Computed values

SiMe3(OMe) adsorbed on bare monoclinic HfO2(-111), coverage 0.76 per nm², intact by r²SCAN+rVV10 (remark: not checked against measurements) → adsorption energy, defined as E(adsorbate/surface) − E(surface) − E(free adsorbate) -1.38 eV
short-circuited bottom SrRuO$_3$(001) (SrO-terminated) / tetragonal P4mm BaTiO$_3$(001) / top Pd(001) capacitor, 17 cation planes terminated by TiO$_2$, cubic perovskite SrRuO$_3$ and fcc Pd electrodes strained to the film, abrupt, single domain, P pointing away from the top electrode by r²SCAN+rVV10 (remark: not checked against measurements) → ε$_{zz}$ at the film center (relative to bulk at the same in-plane lattice) -0.2 %, average out-of-plane polar off-centering of cations relative to anions in the bulk 0.14 Å
amorphous InGaZnO4 with 6.9 OH per nm², band of the bend of OH bonded to Ga and In (the higher in wavenumber of 2 such; one mode per cell) at the reacting site before the step O-SiH3* + H2O → O-SiH2(OH)* + H2 (earlier: SiH3(NiPr2) binds at O-H and loses NiPr2 as HNiPr2), 1.2 nm² cell by r²SCAN+rVV10 (remark: such values missed their lab check in r2SCAN+rVV10; one small patch, and a learned potential made the glass) → vibrational frequency in the harmonic approximation 1048 1/cm, harmonic frequency of the deuterated isotopologue (D replacing H) 775 1/cm
Ir(C$_2$H$_4$)$_2$(acac) adsorbed on Ir(111) precovered with 5.6 CO per nm², 1.61 nm² cell, acac: acetylacetonate by rev-vdW-DF2 → total net Bader charge summed over the adsorbate atoms 0.22 e, adsorption-induced work function shift Δφ -0.98 eV, top harmonic vibrational frequency of the adsorbed species 3126 1/cm
the second intermediate in the aqueous cleavage of the Si-Si bond of SiH(SiH3)2-SiH3 (a cluster model of silicon) by F⁻, 3 further explicit waters, etchant at 1 mol/L, associative path; at this point: with the bond broken and a new group on the center by ωB97M-V/SMD//B3LYP-D4 → Wiberg index of the scissile Si–Si bond to the leaving group 0.07, partial charge on the central Si from IAO population analysis 0.66 e, IAO atomic charge on the departing Si atom -0.21 e, Si-F Wiberg bond order (new bond) 0.53
hydroxylated wurtzite ZnO(0001), with 5.6 bridging OH per nm², ordered monolayer of the silanetriol C4H12O3Si (O-H* + R-Si(OH)3 → O-Si(OH)2R* + H2O, R = butyl), grafting density 3.7 molecules/nm², 2 per simulation cell by optB88-vdW on rev-vdW-DF2 geometries (remark: not checked against measurements; the polar slab has an unscreened field; the silanes aren't cross-linked; protons moved, so the layer isn't quite the equation's product; includes a rearrangement of the surface) → grafting energy per molecule from the vapour onto the ungrafted surface (favourable when negative) -2.00 eV
monoclinic ZrO$_2$, Zr-site Nb adjacent to Zr-site Y (Nb$_{\mathrm{Zr}}$–Y$_{\mathrm{Zr}}$), lowest-energy configuration for each charge state by r²SCAN (remark: its two charges lie on unlike sites or axes; not checked against measurements) → charge-state transition level (0/−) referenced to the VBM 3.42 eV, ∂(ε(0/-1) − E$_{VBM}$)/∂P 16 meV/GPa, pressure coefficient of the depth of the (0/-1) charge transition level below the conduction band edge -15 meV/GPa
amorphous indium gallium zinc oxide with an atomic ratio of In:Ga:Zn = 1:2:1, O atom (neighbours Ga at 1.86 Å (which has 4 O), Ga at 1.86 Å (5 O), In at 2.25 Å (6 O)), defect-free quenched configuration #7, spectral broadening 1 eV, measured ZnO peak used as the energy calibration standard by LAK with a full core hole on r²SCAN geometries (remark: such values missed their lab check; a learned potential made the glass) → O K-edge absorption onset at a cross section of 0.25 Mb 532.31 eV, centroid energy of the O K-edge absorption spectrum between 528 and 548 eV 538.62 eV, O K-edge NEXAFS peak position (1st of 2) 533.7 eV, O K-edge XAS peak position (peak 2 of 2) 537.4 eV
α-SnO, Sn-site Au (Au$_{\mathrm{Sn}}$) by DD-RSH-CAM (remark: an unsure finite-size correction; spin-orbit coupling matters here, and is left out; less sure for a partly filled d or f shell; a charge may not be stable; the host's gap may be too wide; a less sure level; this method missed its lab check) → charge-state transition level (−/2−) referenced to the VBM 0.55 eV
hexagonal AlTi$_2$C [P6$_3$/mmc], C-site Bi (Bi$_{\mathrm{C}}$) by RPBE on r²SCAN geometries (remark: not checked against measurements) → solution energy of Bi relative to bulk Bi and diamond 8.14 eV
rutile TiO2 with 1 Zn for Ti and 2 Ta for Ti in 16 formula units, lowest arrangement found, stress-free, space group Cm by r²SCAN+rVV10 (remark: not checked against measurements; the rutile cell can't hold a distortion that may lower it) → fraction of O character at the top of the valence band 0.98, Ti contribution to the conduction band minimum 0.89, O contribution to the conduction band minimum 0.05, Ta contribution to the conduction band minimum 0.05
clean GaAs(110), strained by +3.0% in its plane, reaction PH3(g) → PH2* + H* (dissociative adsorption; PH2 goes to the Ga atom and H to the As atom) at two bonded surface atoms (bare Ga and bare As), 1.44 nm² cell by RPBE//r²SCAN+rVV10 (remark: not checked against measurements) → adsorption energy prior to reaction, negative for binding -0.21 eV, E(product) − E(separated reactants) -0.06 eV
hydrogenated amorphous silicon carbonitride (SiCN:H) with 21% H by r²SCAN on r²SCAN+rVV10 cells (remark: the glass is a bond-switching model) → static dielectric constant 7.48, electronic dielectric constant 4.29
amorphous indium gallium zinc oxide with an atomic ratio of In:Ga:Zn = 4:1:1, O atom (neighbours Ga at 1.89 Å (which has 4 O), Ga at 1.89 Å (4 O), In at 2.27 Å (5 O), In at 2.28 Å (6 O); 2.49 Å from the defect) at an O vacancy (charge +2; the missing O was bonded to 3 In and 1 Ga; nearest metals Ga at 2.3 Å, In at 2.6 Å, In at 2.6 Å, In at 2.6 Å and Zn at 2.7 Å), spectrum broadened by 1 eV, photon energies calibrated using the experimental ZnO peak by r²SCAN with a full core hole (remark: such values missed their lab check; a learned potential made the glass) → O K-edge absorption onset at a cross section of 0.25 Mb 532.61 eV, centroid energy of the O K-edge absorption spectrum between 528 and 548 eV 538.62 eV, O K-edge NEXAFS peak position (1st of 2) 535.0 eV, O K-edge XAS peak position (peak 2 of 2) 538.9 eV
orthorhombic AlCu$_3$ [Pmmn], free-standing 0.42 nm thick (100) film, [001] transport at 300 K, 2 atomic layers, axes labelled so that a is shorter than b by PBEsol on rescaled r²SCAN geometries (remark: not checked against measurements) → Sharvin conductance per unit width with E$_F$ shifted by -0.2 eV 4.80 G₀/nm, Sharvin conductance per unit width with E$_F$ shifted by -0.1 eV 5.40 G₀/nm, Sharvin conductance per unit width with E$_F$ shifted by +0.1 eV 6.82 G₀/nm, Sharvin conductance per unit width with E$_F$ shifted by +0.2 eV 6.68 G₀/nm
H-covered Ge(001)-2×1, reaction GeCl4(g) + H* → GeCl3* + HCl(g) (exchange with a surface group; the two bonds swap partners) at a surface Sn atom next to Ge, 2.56 nm² cell by HSE06-D3(BJ)//r²SCAN+rVV10 (remark: not checked against measurements) → energy of the separated products relative to the separated reactants -0.78 eV